Q: What does r2SCAN meta-GGA give for Ho3ScO6 in R-3, No. 148?
A: The 1D u_rms(Ho) at 298 K is 0.061 Å, the 1D u_rms(Sc) at 298 K is 0.064 Å and the 1D u_rms(O) at 298 K is 0.074 Å.